Crystal  Space group  Case  experiment  Theory  Remark  Conduction-band effective mass [mₑ]
Cl6 In1 Na2 Sc1  R3, rhombohedral  ordering with R3 symmetry, 50% of pairs unlike  -  DFT-PBEsol  doubtful  5.72
Ba1 F1 S1  C2/m, monoclinic  -  -  WC  -  1.58
GeIBr2  C2/m  at 2 GPa  -  GLLB-SC  -  0.85
C3H9In  P4_2/n, tetragonal  P = 3 GPa  -  rVV10  doubtful  1.00
double perovskite Sr2NiWO6  I4/m, tetragonal  uniaxially strained by -2% along [001]  -  vdW-DF-cx  doubtful  0.73
Ne  Im-3m  -  Ne (solid, Fm-3m): electron mass 0.5 m_e (from Wannier series of CH3I impurity, impurity exciton spectra)  SCAN  -  0.76
Ca1 Rb2 Se4 Sn2  C2/m, monoclinic  -  -  DFT-PBEsol  -  0.29
Bi2WO6  Aea2  -1.5% biaxial strain in the (001) plane  -  DFT-r2SCAN  doubtful  1.57